Simulation summary

Crystal	Space group	Theory	⁷Li NQR frequency [MHz]	⁷Li quadrupolar coupling constant [MHz]
Li3LaMoN4	I222	DFT-r2SCAN	0.162	0.305
Li2SiO3	Cmc21	DFT-r2SCAN	0.092	0.176
Li2Ba2MoO6	C2/m	DFT-r2SCAN	0.242	0.484